DFT results

Formula  Space group  System  Theory  Result
BOF  Pc  spin-unpolarized  r²SCAN+rVV10  density 2.19 g/cm³; cohesive energy 6.07 eV/atom
Bi2Th3O7Se2  P4/nmm  -  r²SCAN+rVV10  density 9.20 g/cm³; energy above competing phases 22 meV/atom; cohesive energy 6.52 eV/atom